1. Pt2La2SbP in P3m1, No. 156, (11-20) slab, 6.6 Å thin film: DFT-r2SCAN electron affinity 3.56 eV